When Ga on Zn's site next to Mg on Zn's site in InGaZnO4 (P2/m) (Ga and Zn ordered in rows, charge +1, atom: Mg with 5 O at 1.96 to 2.20 Å, part of the defect) is calculated with PBEsol ΔSCF on r2SCAN geometries (remark: such values missed their lab check, which had only other elements; the frozen core may make Mg's shifts 10 to 20% too large), the Mg 2p core-level binding energy shift relative to substitutional Mg on the Zn site in charge state 0 is 0.35 eV.